Calculated properties

Calculations on amorphous Si47Al32B21 oxynitride with 5% N with r²SCAN (remark: a learned potential made the glass) yield a static relative permittivity of 4.841. Calculations on non-crystalline 57.6In2O3·30.5MgO·11.9Al2O3 with r²SCAN (remark: a learned potential made the glass) yield a static relative permittivity of 13.583. Calculations on amorphous Si54B21Al16Y9 oxynitride with 47% N with r²SCAN (remark: a learned potential made the glass) yield a static relative permittivity of 7.787. Calculations on non-crystalline 47.1In2O3·52.9SnO2 with r²SCAN (remark: a learned potential made the glass) yield a static relative permittivity of 15.025. Calculations on non-crystalline As9Se91 with r²SCAN (remark: a learned potential made the glass) yield a static relative permittivity of 8.407. Calculations on amorphous Ta88Hf12 oxide with r²SCAN (remark: a learned potential made the glass) yield a static relative permittivity of 19.058. Calculations on non-crystalline 88HfO2·12MgO with r²SCAN (remark: a learned potential made the glass) yield a static relative permittivity of 18.320. With r²SCAN, we obtain for amorphous Sn71Zn22Ga7 oxide (remark: a learned potential made the glass) a static relative permittivity of 14.129. Calculations on non-crystalline Ge23Sb12Te56Se9 with r²SCAN (remark: a learned potential made the glass) yield a static relative permittivity of 27.918. With r²SCAN, we obtain for amorphous Zn54Ge20Sn18In8 oxide (remark: a learned potential made the glass) a static relative permittivity of 13.191. Calculations on amorphous Ti90Zn10 oxide with r²SCAN (remark: a learned potential made the glass) yield a static relative permittivity of 30.076. Calculations on non-crystalline Ga14As24Sb14Se48 with r²SCAN (remark: a learned potential made the glass) yield a static relative permittivity of 17.703. With r²SCAN, we obtain for non-crystalline 39.8La2O3·22.8Al2O3·37.4ZrO2 (remark: a learned potential made the glass) a static relative permittivity of 20.918. Calculations on non-crystalline Si20Te80 with r2SCAN+rVV10 (remark: a learned potential made the glass) yield a static relative permittivity of 20.8. With r²SCAN, we obtain for non-crystalline 62.5SnO2·13.6In2O3·15.9HfO2·8ZnO (remark: a learned potential made the glass) a static relative permittivity of 14.474. With r²SCAN, we obtain for non-crystalline 94SiO2·6CaO (remark: a learned potential made the glass) a static relative permittivity of 4.517. Calculations on non-crystalline 47.9MgO·22.7Al2O3·29.4HfO2 with r²SCAN (remark: a learned potential made the glass) yield a static relative permittivity of 11.662. With r²SCAN, we obtain for non-crystalline 74.2SiO2·7.9Al2O3·13.5TiO2·4.5B2O3 (remark: a learned potential made the glass) a static relative permittivity of 5.228. Calculations on non-crystalline 72.4In2O3·27.6SnO2 with r²SCAN (remark: a learned potential made the glass) yield a static relative permittivity of 16.532. With r²SCAN, we obtain for amorphous In38Sn36Zn26 oxide (remark: a learned potential made the glass) a static relative permittivity of 16.582. With r²SCAN, we obtain for amorphous Hf52La39Mg9 oxynitride with 35% N (remark: a learned potential made the glass) a static relative permittivity of 22.157. With r²SCAN, we obtain for non-crystalline Si0.52Y0.23Al0.18Ba0.07O0.992N0.489 (remark: a learned potential made the glass) a static relative permittivity of 10.571. With r²SCAN, we obtain for non-crystalline Si77N23 (density 2.402 g/cm³) (remark: a learned potential made the glass) a static relative permittivity of 14.516. Calculations on non-crystalline 65SnO2·23ZnO·12SiO2 with r²SCAN (remark: a learned potential made the glass) yield a static relative permittivity of 12.803. Calculations on non-crystalline 64.9HfO2·25La2O3·10.1Al2O3 with r²SCAN (remark: a learned potential made the glass) yield a static relative permittivity of 19.947. Calculations on non-crystalline La0.44Zr0.32Al0.24O1.068N0.395 with r²SCAN (remark: a learned potential made the glass) yield a static relative permittivity of 22.111. With r²SCAN, we obtain for non-crystalline 41.8In2O3·58.2ZnO (remark: a learned potential made the glass) a static relative permittivity of 14.708. With r²SCAN, we obtain for non-crystalline Ge16Sb7Te7Se70 (remark: a learned potential made the glass) a static relative permittivity of 11.174. With r²SCAN, we obtain for non-crystalline 89Al2O3·11Y2O3 (remark: a learned potential made the glass) a static relative permittivity of 9.318. Calculations on amorphous Si30Te70 with r²SCAN (remark: a learned potential made the glass) yield a static relative permittivity of 10.264. Calculations on non-crystalline Si44C26O6H24 (density 2.116 g/cm³) with r²SCAN (remark: a learned potential made the glass) yield a static relative permittivity of 8.251. Calculations on non-crystalline 78.5SiO2·16.8ZrO2·4.7P2O5 with r²SCAN (remark: a learned potential made the glass) yield a static relative permittivity of 4.869.